Computed values

Crystal, Space group, Method, Mean electron effective mass [m_e]
LaLu2AlO6, Pmn21, DFT-r2SCAN, 0.47
CaPbMo2O8, I-4, DFT-HSE06, 1.76